* NiAs-type AlAs (P63/mmc), Na substituting for Al, 6.25% Na: AM05 density of states within about 0.4 eV of the Fermi level 0.335 states/eV per atom